DFT results

- chalcopyrite silver aluminum telluride: an independent-particle absorption spectrum (r²SCAN, shifted to HSE06's gap) maximum theoretical power conversion efficiency (PCE) of a solar absorber layer 50 nm thick 6.8 %, calculated offset of the absorption edge above E_g 0.17 eV
- half-Heusler NbRuSb (space group F-43m): an independent-particle absorption spectrum (r²SCAN, shifted to HSE06's gap) maximum theoretical power conversion efficiency (PCE) of a solar absorber layer 50 nm thick 4.5 %, calculated offset of the absorption edge above E_g 1.32 eV
- chalcopyrite ZnSiAs2 (space group I-42d): an independent-particle absorption spectrum (r²SCAN, shifted to HSE06's gap) maximum theoretical power conversion efficiency (PCE) of a solar absorber layer 50 nm thick 8.1 %, calculated offset of the absorption edge above E_g 0.33 eV